Calculated properties

SevenNet-0 (machine-learned potential) predicts that the (010) surface of MgZrNi2 in Amm2 (10.1 Å film) has a surface energy γ of 1.61 J/m2. r2SCAN+SOC predicts that rhombohedral HfV<sub>3</sub>C<sub>4</sub> in R-3m has a D(E) averaged from about 0.2 eV below to about 0.2 eV above E<sub>F</sub> of 0.473 states/eV per atom. OFR2 gives Cu substituting for Mg in MgCdS2 in P-4m2 (1 in 8) (remark: doubtful: it includes the strain energy of another functional's geometry) a substitutional energy of 3.23 eV. r²SCAN gives the (010) surface of Zr2CoGe2 in C2/m (7.9 Å film) a work function of 4.28 eV. HSE06 gives P<sub>S</sub> in tetragonal CdZnSSe in P-4m2 (site fraction 1/8) (remark: doubtful: it includes the strain energy of another functional's geometry) a substitutional energy of 2.76 eV. HSE06 predicts that monoclinic Ba<sub>3</sub>MoO<sub>6</sub> in P2<sub>1</sub>/c has an a of 6.109 Å, a b of 6.282 Å and a lattice parameter c of 10.59 Å. GW (G₀W₀@HSE06) gives orthorhombic In<sub>3</sub>Ga<sub>4</sub>AlAs<sub>8</sub> in Amm2 a theoretical largest spacing between adjacent energy levels near the Fermi level of 1.178 eV and a theoretical HOMO-LUMO gap of 1.178 eV. r²SCAN predicts that the (100) surface of CsIO3 in Pmn21 (13.1 Å film) has an IP of 6.42 eV. HSE06 predicts that tetragonal Ca<sub>4</sub>PbTe<sub>5</sub> in I4/mmm has an a of 4.534 Å, a lattice parameter c of 32.09 Å, a ρ of 5.062 g/cm³, a nearest-neighbor distance averaged over all atoms of 3.192 Å and a shortest interatomic distance d<sub>min</sub> of 3.180 Å. HSE12 predicts that cubic W<sub>3</sub>Au in Pm-3n has a D(E) averaged from about 0.4 eV below to about 0.4 eV above E<sub>F</sub> of 0.487 states/eV per atom. SG4 gives monoclinic PtCu<sub>2</sub>Al in C2/m (remark: doubtful: it includes the strain energy of another functional's geometry) a formation enthalpy of -0.42 eV/atom. PBEsol predicts that LaBiRu2O6 in R3 (remark: doubtful: the average over energy may be far from the value at the Fermi level itself, and can even change the other way) has a D(E) averaged from about 0.4 eV below to about 0.4 eV above E<sub>F</sub> of 0.709 states/eV per atom. BEEF-vdW predicts that Ag substituting for Cu in MgCuO2 in Cmme (1 in 8) (remark: doubtful: it includes the strain energy of another functional's geometry) has a substitutional energy of 1.40 eV. r²SCAN gives C<sub>N</sub> (next to 4 Sc and 2 Y) in orthorhombic YSc<sub>2</sub>N<sub>3</sub> in Pmmn (doped with 4.17% carbon) (remark: doubtful: the moment doesn't fit the electron count, so bands are partly filled on this k-mesh) a total spin magnetic moment of the cell of 0.694 μ_B and a highest spin magnetic moment among all atomic sites of 0.312 μ_B. LDA gives a (110) slab of D4-ordered AgSbTe<sub>2</sub> (film thickness 9.0 Å) (remark: doubtful: the k-mesh, or the interpolation on it, may be too coarse) a work function of 4.68 eV. SevenNet-0 (machine-learned potential) predicts that a (001) slab of monoclinic ZrSnO<sub>4</sub> in C2/c (film thickness 3.8 Å) has a surface energy γ of 0.79 J/m2. r²SCAN predicts that Ca3Al4Sn2 in P31m has an a of 7.304 Å and a lattice parameter c of 4.631 Å. TASK predicts that Zr substituting for Ga (site 1 of 3) in Ga7Te10 in R32 (1 in 14) has a total spin magnetic moment of the cell of 1 μ_B and a highest spin magnetic moment among all atomic sites of 0.637 μ_B. PBEsol gives Se substituting for Cl (18-fold site) in Ba7F12Cl2 in P-6 (1 in 4) a total spin magnetic moment of the cell of 1 μ_B and a highest spin magnetic moment among all atomic sites of 0.788 μ_B. r²SCAN gives Cr substituting for Sn in MnCo2Sn in Fm-3m (1 in 8) (remark: doubtful) a substitutional energy of 0.71 eV. vdW-DF3-opt1 predicts that a (110) film of Ru2Rh2NiAl5 (about 8 Å thick, with Pt for the outermost Ru) (remark: doubtful) has a D(E) averaged from about 0.2 eV below to about 0.2 eV above E<sub>F</sub> of 0.372 states/eV per atom. r²SCAN predicts that a (110) slab of monoclinic Pd<sub>7</sub>In<sub>3</sub> in C2/m (film thickness 7.8 Å) has a nearest-neighbor distance averaged over all atoms of 2.702 Å, a film thickness (nucleus to nucleus) of 6.820 Å and a shortest interatomic distance d<sub>min</sub> of 2.637 Å. SG4 gives rhombohedral RbCd<sub>4</sub>P<sub>2</sub>As in R-3m a formation enthalpy of -0.15 eV/atom. PBEsol predicts that a 2D form of ZrS<sub>2</sub>Br<sub>2</sub> has an IP of 6.14 eV.